compound  system  method  remark  E − E_min (E_min: lowest energy found for this film) [meV per cation]
freestanding (011)-oriented Hf₀.₅Zr₀.₅O₂ thin film 8 cation layers thick, cut from the ferroelectric orthorhombic Pca2_1 phase  polar axis along c, alternating Hf and Zr planes, 2 OH⁻ adsorbed on the positive surface and 2 H⁺ on the negative surface per 37 Å² cell  r²SCAN+rVV10  not checked against measurements; includes the effect of the field from its faces' net charge; it may have no barrier to the lower form; only metastable  17